First-principles data

Calculations on Fr2RbBiH3F3 (No. 42) with r²SCAN (remark: doubtful: the cell and its end members may not have kept one structure) yield an energy of mixing from Fr2RbBiF6 and Fr2RbBiH6 in the Fm-3m structure of 7.742 meV/atom.